Calculated properties

| crystal | space group | theory | result | lab value |
|---|---|---|---|---|
| BaGa2SiS6 | P1 | Boltzmann equation in the hybrid HSE06 | wave-like tunneling fraction of κ_L at room temperature from the Boltzmann transport equation with HSE06 15.00 %; κ_L,max/κ_L,min at room temperature (HSE06, BTE) 1.24; smallest eigenvalue of κ_lat (HSE06, phonon BTE, T = 300 K) 0.72 W/(m K); HSE06 mean relative line width of the phonon modes at room temperature from the Peierls-Boltzmann equation 2.90 %; κ_l,avg (HSE06, T = 300 K) 0.80 W/(m K) | - |
| rock-salt calcium polonide | - | Boltzmann equation in the hybrid HSE06 | wave-like tunneling fraction of κ_L at room temperature from the Boltzmann transport equation with HSE06 0.76 %; κ_L,max/κ_L,min at room temperature (HSE06, BTE) 1.00; κ_L along the lowest-κ_L direction (HSE06, 300 K) 7.50 W/(m K); HSE06 mean relative line width of the phonon modes at room temperature from the Peierls-Boltzmann equation 2.37 %; average κ_L at room temperature (HSE06, BTE) 7.53 W/(m K) | - |
| Nd2Sn2O7 | Fd-3m | Boltzmann equation in the hybrid HSE06 | wave-like tunneling fraction of κ_L at room temperature from the Boltzmann transport equation with HSE06 9.98 %; κ_L,max/κ_L,min at room temperature (HSE06, BTE) 1.00; smallest eigenvalue of κ_lat (HSE06, phonon BTE, T = 300 K) 4.47 W/(m K); mean relative phonon linewidth at room temperature (HSE06) 3.0 %; κ_l,avg (HSE06, T = 300 K) 4.47 W/(m K) | - |
| calcium manganese oxide | #62 | Boltzmann equation in the hybrid HSE06 | wave-like tunneling fraction of κ_L at room temperature from the Boltzmann transport equation with HSE06 8.60 %; HSE06 mean relative line width of the phonon modes at room temperature from the Peierls-Boltzmann equation 1.72 % | - |
| ZnTiNb₂O₈ | #3 | Boltzmann equation in the hybrid HSE06 | wave-like tunneling fraction of κ_L at room temperature from the Boltzmann transport equation with HSE06 23.15 %; κ_L,max/κ_L,min at room temperature (HSE06, BTE) 2.42; smallest eigenvalue of κ_lat (HSE06, phonon BTE, T = 300 K) 1.82 W/(m K); HSE06 mean relative line width of the phonon modes at room temperature from the Peierls-Boltzmann equation 4.33 %; average κ_L at room temperature (HSE06, BTE) 3.13 W/(m K); κ_l,avg (HSE06, T = 300 K, grain size 20 nm) 2.16 W/(m K) | - |
| olivine dimagnesium silicate | - | Boltzmann equation in the hybrid HSE06 | wave-like tunneling fraction of κ_L at room temperature from the Boltzmann transport equation with HSE06 5.71 %; κ_L,max/κ_L,min at room temperature (HSE06, BTE) 2.17; smallest eigenvalue of κ_lat (HSE06, phonon BTE, T = 300 K) 5.60 W/(m K); HSE06 mean relative line width of the phonon modes at room temperature from the Peierls-Boltzmann equation 1.36 %; average κ_L at room temperature (HSE06, BTE) 9.48 W/(m K); κ_l,avg (HSE06, T = 300 K, grain size 20 nm) 4.47 W/(m K) | thermal conductivity 3.3 W/(m K) (forsterite, ceramic) |
| mcbirneyite (copper(II) orthovanadate) | - | Boltzmann equation in the hybrid HSE06 | wave-like tunneling fraction of κ_L at room temperature from the Boltzmann transport equation with HSE06 4.88 %; mean relative phonon linewidth at room temperature (HSE06) 1.8 % | - |
| chalcopyrite CuAlS2 | I-42d | Boltzmann equation in the hybrid HSE06 | wave-like tunneling fraction of κ_L at room temperature from the Boltzmann transport equation with HSE06 2.23 %; κ_L,max/κ_L,min at room temperature (HSE06, BTE) 1.02; smallest eigenvalue of κ_lat (HSE06, phonon BTE, T = 300 K) 5.99 W/(m K); HSE06 mean relative line width of the phonon modes at room temperature from the Peierls-Boltzmann equation 2.58 %; κ_l,avg (HSE06, T = 300 K) 6 W/(m K) | - |
| ordered BeGeAs₀.₅P₁.₅ | #5 | Boltzmann equation in the hybrid HSE06 | wave-like tunneling fraction of κ_L at room temperature from the Boltzmann transport equation with HSE06 0.08 %; κ_L,max/κ_L,min at room temperature (HSE06, BTE) 1.11; smallest eigenvalue of κ_lat (HSE06, phonon BTE, T = 300 K) 53.24 W/(m K); HSE06 mean relative line width of the phonon modes at room temperature from the Peierls-Boltzmann equation 0.25 %; κ_l,avg (HSE06, T = 300 K) 55.72 W/(m K) | - |
| jeppeite (K2Ti6O13) | C2/m | Boltzmann equation in the hybrid HSE06 | wave-like tunneling fraction of κ_L at room temperature from the Boltzmann transport equation with HSE06 18.00 %; κ_L,max/κ_L,min at room temperature (HSE06, BTE) 2.16; κ_L along the lowest-κ_L direction (HSE06, 300 K) 2.50 W/(m K); HSE06 mean relative line width of the phonon modes at room temperature from the Peierls-Boltzmann equation 3.10 %; average κ_L at room temperature (HSE06, BTE) 4.01 W/(m K) | thermal conductivity 3.52 W/(m K) (ceramic, 300 K, 2.2% porosity) |
| monoclinic gallium sesquioxide | - | Boltzmann equation in the hybrid HSE06 | wave-like tunneling fraction of κ_L at room temperature from the Boltzmann transport equation with HSE06 2.02 %; κ_L,max/κ_L,min at room temperature (HSE06, BTE) 1.65; smallest eigenvalue of κ_lat (HSE06, phonon BTE, T = 300 K) 12.56 W/(m K); mean relative phonon linewidth at room temperature (HSE06) 1.4 %; κ_l,avg (HSE06, T = 300 K) 16.35 W/(m K) | thermal conductivity 21 W/(m K) (β) |
| MnNb2O6 | Pbcn | Boltzmann equation in the hybrid HSE06 | wave-like tunneling fraction of κ_L at room temperature from the Boltzmann transport equation with HSE06 14.00 %; HSE06 mean relative line width of the phonon modes at room temperature from the Peierls-Boltzmann equation 2.20 % | - |
| ilmenite-type zinc metagermanate | - | Boltzmann equation in the hybrid HSE06 | wave-like tunneling fraction of κ_L at room temperature from the Boltzmann transport equation with HSE06 4.25 %; κ_L,max/κ_L,min at room temperature (HSE06, BTE) 1.60; smallest eigenvalue of κ_lat (HSE06, phonon BTE, T = 300 K) 6.37 W/(m K); HSE06 mean relative line width of the phonon modes at room temperature from the Peierls-Boltzmann equation 1.85 %; average κ_L at room temperature (HSE06, BTE) 8.93 W/(m K); κ_l,avg (HSE06, T = 300 K, grain size 20 nm) 3.8 W/(m K) | - |
| ilmenite-type zinc tin trioxide | - | Boltzmann equation in the hybrid HSE06 | wave-like tunneling fraction of κ_L at room temperature from the Boltzmann transport equation with HSE06 5.88 %; κ_L,max/κ_L,min at room temperature (HSE06, BTE) 1.45; smallest eigenvalue of κ_lat (HSE06, phonon BTE, T = 300 K) 4.75 W/(m K); mean relative phonon linewidth at room temperature (HSE06) 2.4 %; κ_l,avg (HSE06, T = 300 K) 6.17 W/(m K) | - |
| Ca3Si2O7 | Ima2 | Boltzmann equation in the hybrid HSE06 | wave-like tunneling fraction of κ_L at room temperature from the Boltzmann transport equation with HSE06 25.76 %; HSE06 mean relative line width of the phonon modes at room temperature from the Peierls-Boltzmann equation 2.17 %; κ_l,avg (HSE06, T = 300 K) 2.21 W/(m K) | - |
| KLa₂NbO₆ | #12 | Boltzmann equation in the hybrid HSE06 | wave-like tunneling fraction of κ_L at room temperature from the Boltzmann transport equation with HSE06 13.17 %; κ_L,max/κ_L,min at room temperature (HSE06, BTE) 1.61; smallest eigenvalue of κ_lat (HSE06, phonon BTE, T = 300 K) 2.53 W/(m K); HSE06 mean relative line width of the phonon modes at room temperature from the Peierls-Boltzmann equation 2.62 %; κ_l,avg (HSE06, T = 300 K) 3.34 W/(m K) | - |
| Sc₃GeN₂ | #194 | Boltzmann equation in the hybrid HSE06 | wave-like tunneling fraction of κ_L at room temperature from the Boltzmann transport equation with HSE06 2.44 %; mean relative phonon linewidth at room temperature (HSE06) 2.0 % | - |
| Cd2SnSiP4 | I-4 | Boltzmann equation in the hybrid HSE06 | wave-like tunneling fraction of κ_L at room temperature from the Boltzmann transport equation with HSE06 0.41 %; κ_L,max/κ_L,min at room temperature (HSE06, BTE) 1.09; smallest eigenvalue of κ_lat (HSE06, phonon BTE, T = 300 K) 12.42 W/(m K); HSE06 mean relative line width of the phonon modes at room temperature from the Peierls-Boltzmann equation 0.95 %; κ_l,avg (HSE06, T = 300 K) 13.2 W/(m K) | - |
| BaSr₂(PO₄)₂ | #166 | Boltzmann equation in the hybrid HSE06 | wave-like tunneling fraction of κ_L at room temperature from the Boltzmann transport equation with HSE06 29.13 %; κ_L,max/κ_L,min at room temperature (HSE06, BTE) 1.03; smallest eigenvalue of κ_lat (HSE06, phonon BTE, T = 300 K) 1.21 W/(m K); HSE06 mean relative line width of the phonon modes at room temperature from the Peierls-Boltzmann equation 5.93 %; κ_l,avg (HSE06, T = 300 K) 1.23 W/(m K) | - |
| NaBi₂FeO₆ | #146 | Boltzmann equation in the hybrid HSE06 | wave-like tunneling fraction of κ_L at room temperature from the Boltzmann transport equation with HSE06 13.16 %; mean relative phonon linewidth at room temperature (HSE06) 3.6 % | - |
| beta-dialuminium titanium pentaoxide | #63 | Boltzmann equation in the hybrid HSE06 | wave-like tunneling fraction of κ_L at room temperature from the Boltzmann transport equation with HSE06 7.72 %; HSE06 mean relative line width of the phonon modes at room temperature from the Peierls-Boltzmann equation 2.79 %; average κ_L at room temperature (HSE06, BTE) 11.43 W/(m K) | thermal conductivity 2 W/(m K) |
| Sr₆SnO₈ | #225 | Boltzmann equation in the hybrid HSE06 | wave-like tunneling fraction of κ_L at room temperature from the Boltzmann transport equation with HSE06 6.92 %; κ_L,max/κ_L,min at room temperature (HSE06, BTE) 1.00; κ_L along the lowest-κ_L direction (HSE06, 300 K) 5.04 W/(m K); HSE06 mean relative line width of the phonon modes at room temperature from the Peierls-Boltzmann equation 2.80 %; average κ_L at room temperature (HSE06, BTE) 5.04 W/(m K) | - |
| Y₂VO₄(AsO₄) | #119 | Boltzmann equation in the hybrid HSE06 | wave-like tunneling fraction of κ_L at room temperature from the Boltzmann transport equation with HSE06 4.84 %; κ_L,max/κ_L,min at room temperature (HSE06, BTE) 1.43; smallest eigenvalue of κ_lat (HSE06, phonon BTE, T = 300 K) 7.75 W/(m K); HSE06 mean relative line width of the phonon modes at room temperature from the Peierls-Boltzmann equation 1.60 %; κ_l,avg (HSE06, T = 300 K) 8.85 W/(m K) | - |
| KNd₂NbO₆ | #12 | Boltzmann equation in the hybrid HSE06 | wave-like tunneling fraction of κ_L at room temperature from the Boltzmann transport equation with HSE06 12.63 %; κ_L,max/κ_L,min at room temperature (HSE06, BTE) 1.51; smallest eigenvalue of κ_lat (HSE06, phonon BTE, T = 300 K) 2.86 W/(m K); mean relative phonon linewidth at room temperature (HSE06) 2.7 %; κ_l,avg (HSE06, T = 300 K) 3.54 W/(m K) | - |